First-principles data

1. 4H-SiC [P63mc], As on Si's site next to a vacancy of Si, 4H polytype, charge -2, spin 1/2, on the quasi-cubic site of Si and the quasi-cubic site of Si, about C1 symmetry, nucleus: C with 3 Si at 1.83 to 1.84 Å, with the most spin: HSE06 principal ¹³C hyperfine value (smallest in size) 55.6 MHz, principal ¹³C hyperfine value (middle in size) 55.8 MHz, principal ¹³C hyperfine value (largest in size) 232 MHz, core-polarization part of the isotropic ¹³C hyperfine coupling -67.5 MHz